Compound  Functional  d(Pt-Cl) for the reacting bond of reactant 1 [Å]  Pt-Cl Mayer BO (reacting bond, reactant 1)  Hirshfeld charge of Pt in the first reactant [e]  R_H–F (reacting bond in reactant 2) [Å]  Mayer's bond order for the reacting hydrogen-fluorine bond in the second-listed reactant
the gas-phase protolysis PtClF(CO)2 + HF → PtF2(CO)2 + HCl  ωB97X-D3(BJ)  2.27  0.83  0.38  0.93  0.97